Computed values

With HSE12s, we obtain for AlRuZr [No. 189] a calculated band gap of 0.00 eV.
With HSE06, we obtain for BrCuI₂ [No. 11] a calculated band gap of 1.41 eV.
Calculations on the IrSrZn₂ (10-10) surface [No. 194] (11.2 Å slab) with HSE06 yield a calculated band gap of 0.00 eV.
With HSE06, we obtain for the AsHfPZr (11-20) surface [No. 187] (5.5 Å slab) a calculated band gap of 0.00 eV.
Calculations on the (010) surface of Cd5S2Se2Te [Cm] (8.6 Å film) with HSE06 yield a calculated band gap of 2.36 eV.
With HSE06, we obtain for a (100)-oriented slab of Mo₄TaW₄ (around 10 Å in thickness, indices relative to the ordered structure's axes, outermost Mo exchanged for Nb) a calculated band gap of 0.00 eV.
With mBEEF, we obtain for a (101)-oriented slab of IrTa (slab thickness ca. 11 Å, Miller indices {210} in the underlying cubic lattice, Pd substitution at the outermost Ir positions) a calculated band gap of 0.00 eV.
With HSE06, we obtain for AsCsF₄ [No. 5] a calculated band gap of 6.22 eV.
Calculations on the Ga₂MgPtSr (100) surface [No. 44] (8.7 Å slab) with rev-vdW-DF2 yield a calculated band gap of 0.00 eV.
With HSE06, we obtain for a (110)-oriented slab of AgMg₂Y (thickness t ≈ 7 Å) a calculated band gap of 0.00 eV.
With r2SCAN+SOC, we obtain for RuScTa₂ [No. 71] a calculated band gap of 0.00 eV.
Calculations on the MoN₄WZn₂ (11-20) surface [No. 187] (7.2 Å slab) with HSE06 (remark: doubtful: the run may have ended in a false, metastable or unconverged electronic or spin state) yield a calculated band gap of 0.00 eV.
With HSE06, we obtain for the Cu₂GaTi₃ (110) surface [No. 123] (7.9 Å slab) a calculated band gap of 0.00 eV.
Calculations on the Cu₂GaLa₂ (100) surface [No. 71] (6.4 Å slab) with EV93 yield a calculated band gap of 0.00 eV.
With HSEsol+SOC, we obtain for the Al₅Ni₂Pt₂Rh (110) surface [No. 123] (8.3 Å slab) a calculated band gap of 0.00 eV.
With r2SCAN, we obtain for the (0001) surface of IrZnIn2 [P63/mmc] (8.6 Å film) a calculated band gap of 0.00 eV.
With PBEsol, we obtain for a (0001)-oriented slab of CoCu₄ (approx. thickness: 10 Å, orientation: {111} (parent cubic basis)) a calculated band gap of 0.00 eV.
With rev-vdW-DF2, we obtain for Pt₈Se₇Te [No. 160] a calculated band gap of 0.00 eV.
With HSE06, we obtain for the (10-10) surface of Sc2ZnAl3 [P63/mmc] (13.8 Å film) a calculated band gap of 0.00 eV.
With r2SCANh, we obtain for Cd₃HgSTe₄Zn [No. 1] a calculated band gap of 1.42 eV.
Calculations on Nb₂Rh₃Zn [No. 123] with r2SCAN yield a calculated band gap of 0.00 eV.
With HSE12s, we obtain for the (010) surface of Y5HfN6 [C2/m] (5.1 Å film) a calculated band gap of 0.00 eV.
Calculations on FeIr5In4 [P4/mmm] with PBEsol yield a calculated band gap of 0.00 eV.
Calculations on F₂O₆P₂Zr [No. 164] with HSE06+D3 yield a calculated band gap of 6.09 eV.
Calculations on the Au₄GaSb₂Sn (100) surface [No. 139] (14.0 Å slab) with HISS yield a calculated band gap of 0.00 eV.
With r2SCAN, we obtain for the (100) surface of MnFeSi2 [P21] (13.3 Å film) a calculated band gap of 0.00 eV.
Calculations on CCs [No. 62] with r2SCAN yield a calculated band gap of 3.45 eV.
With HISS, we obtain for the CaNi₂P₄ (100) surface [No. 70] (5.1 Å slab) a calculated band gap of 0.00 eV.
With HSEsol+SOC, we obtain for AgCuPt₄ [No. 119] a calculated band gap of 0.00 eV.
With r2SCAN, we obtain for the (110) surface of NaTaN2 [I-42d] (3.8 Å film) a calculated band gap of 1.27 eV.
With vdW-DF-cx, we obtain for a two-dimensional structure of GePdSe₄ [No. 10] (2 ML) (remark: doubtful: the gap is so narrow that the bands may be crossed or inverted) a calculated band gap of 0.13 eV.
With HISS+SOC, we obtain for a two-dimensional structure of I₂Mg₂Se [No. 164] (3 ML) a calculated band gap of 3.50 eV.